Relaxed structures from a DFT study of these cases:
- the sublimation CdBr2(s) → CdBr2(g); layered structure
- the sublimation 2 CdBr2(s) → Cd2Br4(g); layered structure
- gaseous CdBr2 in the saturated vapor over solid CdBr2; layered structure
- gaseous Cd2Br4 in the saturated vapor over solid CdBr2; layered structure
- gaseous Cd2Br4, the dimer of CdBr2

They can include metastable forms, forms that only their symmetry keeps from distorting, and reference structures, such as a clean host or a free molecule. Many lattices were held, and may come from another functional.

The crystal (CdBr2), relaxed in rev-vdW-DF2 with the lattice free:
{"group": "P6_3mc", "cell": {"a": 4.021, "c": 12.555}, "sites": [["Br", "2a", 0, 0, 0.2494], ["Br", "2b", "1/3", "2/3", 0.0005], ["Cd", "2b", "1/3", "2/3", 0.375]]}

A free molecule (2 Br and 1 Cd atoms), relaxed in rev-vdW-DF2:
3
pbc="F F F"
Br -1.361 1.537 1.27
Br 1.361 -1.536 -1.27
Cd 0 0 0

A free molecule (4 Br and 2 Cd atoms), relaxed in rev-vdW-DF2:
6
pbc="F F F"
Br 2.405 -2.154 2.775
Br -2.405 2.154 -2.775
Br 1.038 1.575 0.323
Br -1.038 -1.575 -0.323
Cd 1.026 -0.919 1.184
Cd -1.026 0.919 -1.184
